crystal & space group & system & method & remark & result \\
\hline
Zn4SeTe3 & R-3m & on the lattice of Sn4SeTe3 & GGA-PBEsol & - & average nearest-neighbor distance 2.922 Å; mean distance d_avg of the 6 nearest atoms from the Zn site 3.123 Å \\
BaYLiAg & I4/mmm & - & WC & doubtful: it includes the strain energy of another functional's geometry & formation energy per atom -0.1 eV/atom \\